Formula  Symmetry  Method  Calculated band gap [eV]
Heusler MnPd₂In  -  hybrid DFT (HSE06)  0.00
NaLiCrO₄  I-4, tetragonal  GW (G0W0 from HSE06)  6.74